compound, symmetry, system, theory, remark, result
UYAsTe₂, "Cmcm, No. 63", -, r2SCAN, -, formation energy per atom -1.27 eV atom⁻¹
tetragonal ZrOS, P4/nmm, -, TASK, -, calculated bandgap energy 1.59 eV
Cu₂HfP₂, "P3̄m1, No. 164", -, r2SCAN, -, density 8.05 g/cm^3; cohesive energy Ec 4.92 eV atom⁻¹; DOS(EF) 0.101 per eV per atom
Al₄HoLa, "F4̄3m, No. 216", -, r2SCAN, 4f moments left out, net magnetization 0.00 μB/atom
"GaAs with 23% AlAs, doped with 10^18.65 cm⁻³ Cd and 10^16.5 cm⁻³ Se, grown at 400 °C with anion share 0.39", -, -, VASP (PBEsol with hybrid band edges), -, log10 p (cm^-3) 18.04; dopant supersaturation 0.582 eV
CuRh₂ (0001), "P3̄m1, No. 164", -, "PET-MAD, on a structure that it relaxed and DFT didn't", -, "ΔE_ads of C* (MLFF energy, MLFF-optimised geometry) 3.64 eV; CH₃ adsorption energy from relaxation with a machine-learned potential 0.49 eV; carbon adsorption energy minus CH₃ adsorption energy, relaxed and evaluated with a machine-learning interatomic potential 3.15 eV"
Ru₂KP₂ (001), "I4/mmm, No. 139", alternative slab cut, r2SCAN+rVV10, -, specific surface energy 0.73 J m⁻²
Ga₂I₃, "P2₁/c, No. 14", -, "r2SCAN+rVV10, averaged at 300 K", -, avg. mh* 1.24 m₀
IrBa₃C, "Pmmm, No. 47", -, r2SCAN+rVV10, -, formation energy per atom -0.14 eV atom⁻¹
Pd₈Zr₄Lu₃, "I4mm, No. 107", -, r2SCAN, -, density 10.20 g/cm^3; decomposition energy ΔEd (compound minus competing phases) 25 meV atom⁻¹; cohesive energy Ec 5.36 eV atom⁻¹; DOS(EF) 0.48 per eV per atom
monoclinic Cu₂SiS₃, "Cc, No. 9", -, r2SCAN+rVV10, -, volume per atom 17.2 Å³/atom
BaCu2S2, C2/m, -, r2SCAN, -, formation energy per atom -1.11 eV atom⁻¹
PrCo2B2, I4/mmm, -, r2SCAN, -, volume per atom 12.8 Å³/atom
Er5Pt4, R-3m, -, r2SCAN, 4f moments left out, net magnetization 0.00 μB/atom
Ruddlesden–Popper SnCs₂I₂Cl₂ (112), -, -, vdW-DF-cx, -, specific surface energy 0.21 J m⁻²
Lu₃NaC, "P3̄m1, No. 164", -, r2SCAN+rVV10, -, volume per atom 24.8 Å³/atom
TiPtIn, F-43m, -, r2SCAN+rVV10, -, largest site-resolved magnetic moment 0.66 μ_B; magnetisation μ0M 0.20 T; abs(P(EF)) 100 %; energy of the lowest non-ferromagnetic order relative to the ferromagnetic state 40 meV per magnetic atom
ScO₂H, "Pnma, No. 62", -, r2SCAN+rVV10, -, net magnetization 0.00 μB/atom
cubic perovskite MnSrO₃, -, neutral v_O, r2SCAN+U, -, ΔM_tot per vacancy 0.00 μ_B
Ni3Ir5, P-4m2, -, r2SCAN, -, density 18.22 g/cm^3; cohesive energy Ec 6.18 eV atom⁻¹; DOS(EF) 0.848 per eV per atom
"MgO: MgO with 2 B and 1 N added, and 1 Mg and 1 O removed, in charge state +1, structure 0b3aa1", -, -, r2SCAN, -, ΔE vs. initial structure -5.87 eV
"lithium-doped ZnO with a dopant concentration of 10^18 cm⁻³, annealed at 750 °C after growth at 1300 °C, an anion share of 0.9 and a hydrogen partial pressure of 10^0 bar", -, -, HSE (33% exact exchange) with charged-cell correction, "hydrogen from H2 or its compound with the anion, whichever gives it the lower chemical potential", acceptor binding energy 0.499 eV
ThAcN₂ (101̄4), "R3̄m, No. 166", -, r2SCAN, -, vacuum work function 2.28 eV
Cd₄Ge₃Se₁₀, "C2, No. 5", -, r2SCAN+rVV10, -, formation energy per atom -0.49 eV atom⁻¹